We ran r2SCAN+rVV10 on the reaction O-Mn(EtCp)* + H2O + H2O → O-Mn(OH)* + EtCpH + H2O (co-reactant's ligand exchange; following O-H* + Mn(EtCp)2 → O-Mn(EtCp)* + EtCpH; the grafted Mn is bonded to one O and one OH of the surface) on α-cristobalite SiO2(101) with single silanols (one OH per surface Si) at 4.9 per nm² (1.63 nm² cell) and found that its Bader charge of the reacting Mn atom at the transition state is 1.46 e.